MnRuScSi₂ [I4̄m2] was studied in DFT (r2SCAN), where its reflectivity at 450 nm equals 49 %, its reflectivity at 550 nm equals 50 %, its reflectivity at 633 nm equals 54 % and its reflectivity at 650 nm equals 54 %. Within DFT (r2SCAN), Ba3GaO5 [I4/mcm] is found to have a ⟨q_Bader⟩(Ba) of 1.56 e, a ⟨q_Bader⟩(Ga) of 1.81 e and a ⟨q_Bader⟩(O) of -1.30 e. Within DFT (r2SCAN), La₂OScZn [P4/mmm] is found to have a magnitude of CQ(Sc) of 52.0 MHz, a maximum scandium nuclear quadrupole resonance (NQR) frequency of 11.1 MHz, a zinc electric field gradient (Vzz) of 1.99 ×10²¹ V/m², a zinc electric field gradient (EFG) asymmetry parameter of 0.00, a magnitude of CQ(Zn) of 5.87 MHz and a maximum zinc nuclear quadrupole resonance (NQR) frequency of 1.76 MHz. Within DFT (r2SCAN), Cu₃Se₃Sr [R3̄] is found to have a bulk elastic modulus of 54 GPa. Within DFT (r2SCAN), As₂O₆Pb [P3̄1m] is found to have a bandgap pressure coefficient αP of 1.7 meV/GPa, a computed ∂Eg/∂(ln V) of -0.20 eV, a computed change in the smallest direct energy gap per unit volumetric strain of -0.17 eV and a bulk modulus under hydrostatic loading of 122 GPa. Within DFT (r2SCAN), CaInSn₄ [Cmmm] is found to have a per-atom electron population of the occupied In(5s) states of 1.5, a mean energy of the filled indium 5s states measured from the Fermi level of -4.76 eV, a per-atom electron population of the occupied In(5p) states of 1.9, a mean energy of the filled indium 5p states measured from the Fermi level of -3.29 eV, a per-atom electron population of the occupied Sn(5s) states of 1.6 and a mean energy of the filled tin 5s states measured from the Fermi level of -6.78 eV. Within DFT (r2SCAN), NSi₃V₅ [P6₃/mcm] (remark: metallic, and in good metals electrons carry most of the heat) is found to have a bulk modulus divided by modulus of rigidity of 1.54, a speed of longitudinal sound waves of 8.54 km s⁻¹, a vt of 5.04 km s⁻¹, a Debye sound velocity vD of 5.58 km s⁻¹, a θD of 730 K and a κph,min of 2.0 W/mK. Within hybrid DFT (HSE06), Ba₄FKO₁₄Ti₅ [P4/mmm] is found to have a computed band gap with SOC of 2.56 eV.